- an O vacancy near the interface of amorphous La2O3 on amorphous SiO2, 0.5 Å into the amorphous La2O3 from interface 1, at a site bonded to 2 La + 1 Si: r²SCAN (remark: one site in one model; the glass itself may hold the carrier; a nearby site is lower; a lower state of another sort isn't counted; not converged with the cell's size; a lower structure may be missing; the same calculation in HSE06 missed its lab check) transition level above valence band of amorphous La2O3 (+2/+1) 0.39 eV